Simulation summary

Task: estimate the MACE-MPA-0 (machine-learned potential) result for cubic B1 Hf1 Pt3 (space group No. 221) (remark: doubtful: the cell is unstable against strain in DFT).
Answer: elastic stiffness coefficient c11 280.0 GPa, elastic stiffness coefficient c12 151.4 GPa and elastic stiffness coefficient c44 -25.85 GPa

Task: estimate the PET-MAD-S 1.6 (machine-learned potential) result for trigonal Ga1 La3 Pb2 (space group No. 164) (remark: doubtful: the cell is unstable against strain in DFT).
Answer: elastic stiffness coefficient c11 54.30 GPa, elastic stiffness coefficient c12 48.41 GPa, elastic stiffness coefficient c13 37.49 GPa, elastic stiffness coefficient c33 50.82 GPa and elastic stiffness coefficient c44 -8.63 GPa